{"formula": "monoclinic Na2CaHfTe4", "sg": "P2/m, monoclinic", "xc": "DFT-PBEsol", "remark": "without LO-TO splitting", "ω_max(Γ) [1/cm]": 207}
{"formula": "hexagonal Ti2TaB6", "sg": "P6/mmm, hexagonal", "xc": "DFT-r2SCAN", "ρab (phonon-limited, 300 K) [micro-ohm cm]": 5.314, "c-axis electron-phonon resistivity at room temperature [micro-ohm cm]": 5.290, "λ": 0.259, "electronic MFP λe (T = 300 K) [nm]": 19.15}
{"formula": "MgLa2SiO6", "sg": "R-3", "xc": "DFT-r2SCAN", "a [Å]": 5.399, "lattice constant c [Å]": 13.14, "ρ_calc [g/cm^3]": 6.399, "average distance from each atom to its closest neighbor [Å]": 1.961, "average distance from La to its 12 nearest neighbors [Å]": 2.700}
{"formula": "tetragonal Sr2BaBN3", "sg": "P4/mmm, tetragonal", "xc": "r²SCANh", "calculated band gap Eg [eV]": 0.9}
{"formula": "trigonal ZrTiSe2Te2", "sg": "P3m1, trigonal", "xc": "HSE06+D3(BJ)", "B0 [GPa]": 40}
{"formula": "tetragonal HfTiO4", "sg": "I41/amd, tetragonal", "xc": "DFT-r2SCAN", "volume [Å³/atom]": 12}
{"formula": "orthorhombic TiAuZnAl", "sg": "Pmmm, orthorhombic", "case": "using the TiAuZnGa cell parameters", "xc": "DFT-HSE06", "remark": "without LO-TO splitting", "ω_max(Γ) [1/cm]": 338}
{"formula": "trigonal InGaAl4Sb6", "sg": "P3m1, trigonal", "xc": "DFT-PBEsol", "elastic stiffness coefficient c44 [GPa]": 21.44, "ν (Hill average)": 0.276, "hardness (Vickers, empirical estimate) [GPa]": 4.077, "longitudinal sound speed in the polycrystalline material [km s⁻¹]": 4.294, "speed of sound (shear waves, polycrystal) [km s⁻¹]": 2.389, "Debye temperature from elastic wave velocities [K]": 255.1}
{"formula": "tetragonal BaZn2GeSn", "sg": "I4mm, tetragonal", "xc": "DFT-PBEsol", "average DOS within approximately ±0.2 eV of the Fermi level [states/eV per atom]": 0.250, "direction-averaged Drude plasma frequency [eV]": 3.462, "intraband plasma frequency ωp (E ∥ ab) [eV]": 3.772, "intraband plasma energy for polarisation parallel to the c axis [eV]": 2.736, "ρ × λ (directional average) [10⁻¹⁶ Ω m²]": 31.15, "ρ0λ within the basal plane [10⁻¹⁶ Ω m²]": 27.26}
{"formula": "tetragonal ScTiZn4Al2", "sg": "P4/mmm, tetragonal", "xc": "DFT-PBEsol", "calculated band gap Eg [eV]": 0.0}
{"formula": "alpha-WB", "sg": "I41/amd, tetragonal", "xc": "DFT-HSE06", "average DOS within approximately ±0.2 eV of the Fermi level [states/eV per atom]": 0.246}
{"formula": "Sr3Al2O6", "sg": "I4/mmm", "case": "-0.8% biaxial strain in the (001) plane", "xc": "PET-OMAD-S+D3(BJ) (machine-learned potential)", "κl,avg (300 K) [W m-1 K-1]": 9.782, "lattice thermal conductivity perpendicular to the c axis at room temperature [W m-1 K-1]": 11.32, "κL along the c axis at room temperature [W m-1 K-1]": 6.698, "average κL at room temperature (isotopically pure) [W m-1 K-1]": 9.819}
{"formula": "hexagonal YZn3N3", "sg": "P63/mmc, hexagonal", "xc": "SevenNet-0 (machine-learned potential)", "elastic stiffness coefficient c44 [GPa]": 59.36, "ν (Hill average)": 0.305, "longitudinal sound speed in the polycrystalline material [km s⁻¹]": 6.020, "speed of sound (shear waves, polycrystal) [km s⁻¹]": 3.189, "Debye temperature from elastic wave velocities [K]": 452.7}
{"formula": "tetragonal TiVW6", "sg": "P4/mmm, tetragonal", "xc": "WC", "calculated band gap Eg [eV]": 0.0}
{"formula": "NiWO4", "sg": "P2/c", "case": "-0.75% biaxial strain in the (010) plane", "xc": "LDA+U", "remark": "not the ground state", "total magnetic moment per atom [μB per atom]": 0.3}
{"formula": "BaMgAu2Zn2", "sg": "C2/m", "xc": "SOGGA", "average DOS within approximately ±0.4 eV of the Fermi level [states/eV per atom]": 0.446}
{"formula": "chalcopyrite ZnSiN2", "xc": "DFT-HSE06", "lowest Γ-point phonon frequency excluding acoustic modes (imaginary reported as negative) [1/cm]": 188.3}
{"formula": "AlB2-type TiB2", "xc": "MS0", "average DOS within approximately ±0.4 eV of the Fermi level [states/eV per atom]": 0.136}
{"formula": "AgTaWMo", "sg": "Cmm2", "xc": "DFT-PBEsol", "B0 [GPa]": 222}
{"formula": "WRu2Ga", "sg": "Fm-3m", "xc": "r²SCAN-L", "average DOS within approximately ±0.2 eV of the Fermi level [states/eV per atom]": 1.380, "mean magnitude of the group velocity on the Fermi surface [10⁵ m/s]": 2.085}
{"formula": "rhombohedral HgCd3S3Te", "sg": "R3m, rhombohedral", "xc": "SevenNet-l3i5 (machine-learned potential)", "elastic stiffness coefficient c44 [GPa]": 11.91, "ν (Hill average)": 0.369, "longitudinal sound speed in the polycrystalline material [km s⁻¹]": 3.401, "speed of sound (shear waves, polycrystal) [km s⁻¹]": 1.549, "Debye temperature from elastic wave velocities [K]": 169.9}
{"formula": "cubic Sn3PbTe4", "sg": "Pm-3m, cubic", "xc": "DFT-PBEsol", "volume [Å³/atom]": 32}
{"formula": "monoclinic KRbAuBr3I", "sg": "Pm, monoclinic", "xc": "DFT-HSE06", "Debye temperature from elastic wave velocities [K]": 108.6}
{"formula": "orthorhombic CoPt2NiAl4", "sg": "Cmmm, orthorhombic", "xc": "DFT-PBEsol", "volume [Å³/atom]": 13}